With r2SCAN with spin–orbit coupling, we obtain for Cs2SiS3 (C2/m) a SOC-induced valence-band spin splitting of 0.00 meV, an α (VB spin splitting) of 0.00 eV Å, a conduction band spin-splitting energy of 0.00 meV and a conduction-band spin-splitting constant α of 0.00 eV Å.
With r2SCAN with spin–orbit coupling, we obtain for CdNa2SiS4 (I-4) a SOC-induced valence-band spin splitting of 0.00 meV and a conduction band spin-splitting energy of 0.00 meV.
Calculations on ZnInF3 (Cmcm) with r2SCAN with spin–orbit coupling yield a SOC-induced valence-band spin splitting of 0.00 meV, an α (VB spin splitting) of 0.00 eV Å, a conduction band spin-splitting energy of 0.00 meV and a conduction-band spin-splitting constant α of 0.00 eV Å.
With r2SCAN with spin–orbit coupling, we obtain for CaBi2Te4 (R-3m) a SOC-induced valence-band spin splitting of 0.00 meV, an α (VB spin splitting) of 0.00 eV Å, a conduction band spin-splitting energy of 0.00 meV and a conduction-band spin-splitting constant α of 0.00 eV Å.
With r2SCAN with spin–orbit coupling, we obtain for C13H18N2O4 (Cc) a SOC-induced valence-band spin splitting of 0.00 meV and a conduction band spin-splitting energy of 0.00 meV.
With r2SCAN with spin–orbit coupling, we obtain for Bi4Mg(P2O7)4 (P1) a SOC-induced valence-band spin splitting of 8 meV and a conduction band spin-splitting energy of 0.00 meV.
Calculations on GaF2 (C2/c) with r2SCAN with spin–orbit coupling yield a SOC-induced valence-band spin splitting of 0.00 meV, an α (VB spin splitting) of 0.00 eV Å, a conduction band spin-splitting energy of 0.00 meV and a conduction-band spin-splitting constant α of 0.00 eV Å.
With r2SCAN with spin–orbit coupling, we obtain for BeTl2SiTe4 (I-42m) a SOC-induced valence-band spin splitting of 5 meV, a conduction band spin-splitting energy of 9 meV and a conduction-band spin-splitting constant α of 0.28 eV Å.